Calculated properties

- 3C-SiC (F-43m), Pt on Si's site, 3C polytype, charge +1, spin 1/2, about C1 symmetry, nucleus: Si with 4 C at 1.86 to 1.88 Å, 3.12 Å from the atom with the most spin: DD-PBE0 on HSE06 geometries (remark: the isotropic part lacks core polarization) A_iso(²⁹Si) 10.3 MHz, anisotropic HF interaction constant b for ²⁹Si (defined by A∥ = a + 2b) 0.30 MHz
- β-gallium oxide (C2/m), complex of Be substituting for Ga and Be substituting for Ga, charge -1, spin 1/2, on the Ga site with 4 O at a mean 1.84 Å and the Ga site with 4 O at a mean 1.84 Å, about Cs symmetry, nucleus: O with 3 Ga at 1.84 to 1.94 Å, 2.64 Å from the atom with the most spin: DD-PBE0 on HSE06 geometries Fermi contact hyperfine coupling a_iso of ¹⁷O -14.7 MHz, anisotropic ¹⁷O hyperfine coupling constant b (A∥ = a + 2b) -10.1 MHz, ¹⁷O nuclear quadrupole coupling e²Qq/h 5.23 MHz, Voronoi atomic spin population ρ 0.054 electrons